At the r2SCAN meta-GGA level, Ca₂In₈Mg (P4/mmm, no. 123) shows a volume of 26.1 Å³ per atom.
According to r2SCAN meta-GGA, TmIrSn (P-62m) has a volume of 20.4 Å³ per atom.